Calculated properties

According to r²SCAN + a Boltzmann size-effect model, Ni3Sb (Pmmn) ((011) top surface, current along [100], single crystal with fully diffuse surfaces, with the a axis shorter than b) (remark: not checked against measurements; its bulk resistivity comes from a calculation that missed its lab check) has a thin-film resistivity at 295 K and 5 nm thickness of 14.5 μΩ·cm, a thin-film resistivity at 295 K and 10 nm thickness of 11.6 μΩ·cm and a thin-film resistivity at 295 K and 20 nm thickness of 10.1 μΩ·cm.